trigonal RuIr3Ni2Si3 in P3m1, iridium-site aluminum (next to 3 Ni, 1 Ru and 6 Si), 1/12 substitution | GGA-PBEsol | DOS within ~0.4 eV of E_F 0.699 states/eV per atom